Calculated properties

Crystal, Case, Method, Remark, out-of-plane IR intensity per cell [km/mol]
a-SiO2 with 4.1 surface OH sites per nm², "band of the bend of OH bonded to Si (mixed with the Si-O stretch of OH bonded to Si; motion of the slab's own bonds; the higher in wavenumber of 2 such; one mode per cell) at the reacting site after the step O-H* + O-SiMe2(NMe2)* → (O)2SiMe2* + HNMe2 (earlier: SiMe2(NMe2)2 binds at O-H and loses NMe2 as HNMe2), 1.5 nm² cell", DFT-PBEsol, "not checked against measurements; one small patch, and a learned potential made the glass; the product may have lower forms", 22